DFT results

PBEsol gives monoclinic LuCuSnS3 [P2_1/m, monoclinic] a me* of 0.44 mₑ. BLYP gives tetragonal InZnGa6 [P4/mmm, tetragonal] an average DOS within approximately ±0.2 eV of the Fermi level of 0.364 states/eV per atom. PBEsol predicts that Mn4Al3Si [P4/mmm] (remark: without LO-TO splitting) has a highest Γ-point phonon frequency of 361 cm⁻¹. optB86b-vdW predicts that cubic IrRhCdGa [F-43m, cubic] has a ΔHf of -0.2 eV atom⁻¹. r2SCAN predicts that Lu4S4TeSe [C2/m] (remark: without LO-TO splitting) has a highest Γ-point phonon frequency of 334 cm⁻¹. HSE06 predicts that trigonal CrHfWN3 [P3m1, trigonal] has an average DOS within approximately ±0.2 eV of the Fermi level of 0.371 states/eV per atom. GFN1-xTB (tight binding) gives GeSi8C [R3m] (+1.5% biaxial strain in the (10-10) plane) an average DOS within approximately ±0.2 eV of the Fermi level of 0.045 states/eV per atom, a strain energy per atom of 4.155 meV per atom and a half-trace of the in-plane stress tensor (compression negative) of 2.510 GPa. mBJ predicts that rhombohedral SrLaNO [R3m, rhombohedral] has a me* of 0.77 mₑ. r2SCAN gives rhombohedral KNaLiAs [R3m, rhombohedral] (remark: doubtful) a hole effective mass mh* harmonically averaged over directions of 0.669 mₑ. LDA predicts that orthorhombic ScTaB2 [Amm2, orthorhombic] has a computed bandgap of 0.0 eV. SevenNet-0 (machine-learned potential) gives cubic Li2NaZnF6 [Fm-3m, cubic] (remark: without LO-TO splitting) a highest Γ-point phonon frequency of 501 cm⁻¹. HISS gives tetragonal Cu2HgSiSe4 [I-42m, tetragonal] a me* of 0.14 mₑ. PET-OMat-S (machine-learned potential) predicts that AgCd2GaSe4 [I-4] has a lowest optical phonon frequency at Γ (imaginary shown as negative) of 37.90 cm⁻¹. HSE06 predicts that rhombohedral ordered Zn0.2Cd0.8Se [R3m, rhombohedral] has a computed direct gap Eg,dir of 1.563 eV. PBEsol gives LiAgCu [P3m1] a lowest optical phonon frequency at Γ (imaginary shown as negative) of 71.20 cm⁻¹, a ρab (phonon-limited, 300 K) of 4.859 μΩ·cm, a 300 K lattice-scattering resistivity along c of 13.35 μΩ·cm, an electron-phonon coupling constant λ of 0.310 and an electron MFP at 300 K of 14.67 nm. r2SCAN predicts that O3-type NaFeO2 (remark: not the ground state) has a largest on-site spin moment of 4.077 Bohr magnetons. Experiment gives NaFeO2 (β, Pna21) an ordered moment of 4.2 μB (for Fe, 290 K).